PET-OMAD-S (machine-learned potential) gives Bi2O2Se (I4/mmm, #139) a lowest optical phonon at the zone centre (negative if imaginary) of 38.77 cm⁻¹.

r²SCAN predicts that SnZrCl6 (R-3) has a lowest optical phonon at the zone centre (negative if imaginary) of 39.56 cm⁻¹, a mean electronic relative permittivity of 4.308 and a long-wavelength refractive index (mean over directions) of 2.076.

r2SCAN+D3(BJ) predicts that VWSe3Te (P3m1, #156) (on the lattice of TaWSe3Te) has a lowest optical phonon at the zone centre (negative if imaginary) of 20.13 cm⁻¹.

PBEsol gives In5NP4 (R3m) (+1.5% uniaxial strain along [0001]) a lowest optical phonon at the zone centre (negative if imaginary) of 36.81 cm⁻¹.

PBEsol predicts that orthorhombic CsPbBr3 (Pnma) (+1.2% uniaxial strain along [100]) has a lowest optical phonon at the zone centre (negative if imaginary) of 18.46 cm⁻¹, a mean electronic relative permittivity of 4.068 and a long-wavelength refractive index (mean over directions) of 2.017.

PBEsol predicts that Cd2Ge2AsP2Sb (C2) has a lowest optical phonon at the zone centre (negative if imaginary) of 44.72 cm⁻¹.

PBEsol gives MgAl2Te4 (I-4, #82) a lowest optical phonon at the zone centre (negative if imaginary) of 56.31 cm⁻¹, a mean electronic relative permittivity of 7.424, a mean lattice thermal conductivity at 300 K of 3.360 W/(m K), a lattice thermal conductivity across the c axis at 300 K of 3.018 W/(m K), a lattice thermal conductivity along the c axis at 300 K of 4.046 W/(m K) and a mean lattice thermal conductivity at 300 K with a single isotope of each element of 3.438 W/(m K).

r²SCAN gives Ag2GaBSe4 (I-4, #82) a lowest optical phonon at the zone centre (negative if imaginary) of 22.05 cm⁻¹, a mean lattice thermal conductivity at 300 K of 0.795 W/(m K), a lattice thermal conductivity along the c axis at 300 K of 0.662 W/(m K) and a mean lattice thermal conductivity at 300 K with a single isotope of each element of 0.800 W/(m K).

modified Tersoff (force field) gives BC8 Si a lowest optical phonon at the zone centre (negative if imaginary) of -99.04 cm⁻¹.

PET-OMAD-S+D3(BJ) (machine-learned potential) gives CsKCa2As2 (P4mm, #99) a lowest optical phonon at the zone centre (negative if imaginary) of 51.44 cm⁻¹.

PBEsol predicts that wurtzite CdO (P63mc, #186) (+4.5% biaxial strain in the (10-10) plane) has a lowest optical phonon at the zone centre (negative if imaginary) of 50.50 cm⁻¹.

PBEsol+D3(BJ) gives SbBr3 (P-1) (remark: doubtful) a lowest optical phonon at the zone centre (negative if imaginary) of 33.02 cm⁻¹.

PBEsol gives Nb3Ru2Mo2 (R-3m) a lowest optical phonon at the zone centre (negative if imaginary) of 128.3 cm⁻¹, a resistivity from phonons at 300 K (in the basal plane) of 36.23 μΩ cm, a resistivity from phonons at 300 K (along c) of 43.56 μΩ cm, an electron-phonon coupling constant λ of 0.930 and an electrons' mean free path at 300 K of 2.963 nm.

r²SCAN predicts that Cd4Al (Immm, #71) has a lowest optical phonon at the zone centre (negative if imaginary) of 44.34 cm⁻¹.

rVV10 gives YHBrI (P63mc, #186) (+2% uniaxial strain along [0001], other dimensions held) a lowest optical phonon at the zone centre (negative if imaginary) of 14.76 cm⁻¹.

HSE06 gives RbCuS (P63/mmc, #194) a lowest optical phonon at the zone centre (negative if imaginary) of 59.20 cm⁻¹.

PBE0 gives Be2CdSSe2 (Cmc21) (on the lattice of Be2ZnSSe2) a lowest optical phonon at the zone centre (negative if imaginary) of 62.11 cm⁻¹.

PBEsol predicts that SrPdCu4 (P-6m2, #187) has a lowest optical phonon at the zone centre (negative if imaginary) of 79.18 cm⁻¹, a resistivity from phonons at 300 K (in the basal plane) of 8.024 μΩ cm, a resistivity from phonons at 300 K (along c) of 8.038 μΩ cm, an electron-phonon coupling constant λ of 0.159 and an electrons' mean free path at 300 K of 22.61 nm.

PBEsol gives NbRuGe (P-6m2, #187) a lowest optical phonon at the zone centre (negative if imaginary) of 116.4 cm⁻¹.

SevenNet-l3i5 (machine-learned potential) predicts that Eu2O2Se (P-3m1, #164) (-2% uniaxial strain along [11-20]) has a lowest optical phonon at the zone centre (negative if imaginary) of 88.55 cm⁻¹.

r2SCAN+D4 gives Na2Cd2F4BrCl (I4mm, #107) a lowest optical phonon at the zone centre (negative if imaginary) of 43.60 cm⁻¹, a mean electronic relative permittivity of 2.481, a long-wavelength refractive index (mean over directions) of 1.575 and a birefringence (extraordinary less ordinary index) of 0.105.

SevenNet-0 (machine-learned potential) gives RhIn2 (P4/mmm, #123) a lowest optical phonon at the zone centre (negative if imaginary) of 51.25 cm⁻¹.

LDA predicts that Al2SiS (I-42d, #122) has a lowest optical phonon at the zone centre (negative if imaginary) of 110.8 cm⁻¹.

PBEsol gives Ba2LaNbO6 (R-3) (+1.6% biaxial strain in the (0001) plane) a lowest optical phonon at the zone centre (negative if imaginary) of 65.40 cm⁻¹, a mean electronic relative permittivity of 4.939, a long-wavelength refractive index (mean over directions) of 2.222 and a birefringence (extraordinary less ordinary index) of -0.029.